When the reaction Ru(EtCp)(NC4H4) → C11H12NRu* + H* (by C-H scission; Ru(EtCp)(NC4H4) = (ethylcyclopentadienyl)(pyrrolyl)ruthenium) on bare (110) face of tungsten (1.13 nm² cell) is calculated with r²SCAN+rVV10 (remark: this method missed its lab check on barriers; crowded by its periodic images; the adsorbed molecule has a nearly broken bond), the E<sub>TS</sub> − E<sub>IS</sub>, with the adsorbed state as initial state (IS) is 1.45 eV.